crystal	space group	method	calculated band gap [eV]
NaGaGeSe4	I-4	DFT-HSE06	2.99
Ag2Ir4Sc5Na	I4/mmm	DFT-r2SCAN	0.00